DFT results

PbNiF6 in R-3 by r2SCAN -> formation enthalpy -2.16 eV/atom
ThNi2 in Cmmm by PBE -> formation enthalpy -0.43 eV/atom
MgPd3H in Pm-3m by r2SCAN -> formation enthalpy -0.45 eV/atom
K3Au3P2 in R-3m by PBE -> formation enthalpy -0.52 eV/atom
Ta2N3 in P-3m1 by r2SCAN+rVV10 -> formation enthalpy -1.03 eV/atom
LaFeNi8Si4 in I4/mcm by r2SCAN -> formation enthalpy -0.54 eV/atom
VSn2 in Fddd by PBE -> formation enthalpy -0.05 eV/atom
ordered LiCd0.5Zn0.5Sb in I-42d by r2SCAN+rVV10 -> formation enthalpy -0.44 eV/atom